MgCdZn2S4 in P3m1, +1.5% biaxial strain in (0001), no Poisson relaxation
functional: mBJ
directionally averaged hole effective mass (harmonic mean): 0.797 m₀

Ag5InSn2 in Pmm2
functional: DFT (PBE)
distance from indium to the furthest atom in its first coordination sphere: 3.275 Å